Computed values

harmonic transition-state theory on rev-vdW-DF2 predicts that the decomposition of surface-bound CCCC to 2 surface-bound C2 fragments on the Ru(0001) facet (remark: this method missed its lab check on barriers; the barrier may be too low, as DFT didn't follow the whole path) has a log10 of the forward rate constant in s⁻¹ (200 °C) of -0.2, a log10 of the forward rate constant in s⁻¹ (300 °C) of 2.0, a log10 of the forward rate constant in s⁻¹ (400 °C) of 3.6 and a log10 of the backward rate constant in s⁻¹ (300 °C, per site at unit coverages) of 0.4.
harmonic transition-state theory on RPBE//rev-vdW-DF2 predicts that the elementary step CH3C(CH3)N* + * → CH3C(CH2)N* + H* on Mo(321) has a log10 of the forward rate constant in s⁻¹ (200 °C) of 8.9, a log10 of the forward rate constant in s⁻¹ (300 °C) of 9.5, a log10 of the forward rate constant in s⁻¹ (400 °C) of 9.9 and a log10 of the backward rate constant in s⁻¹ (300 °C, per site at unit coverages) of 4.3.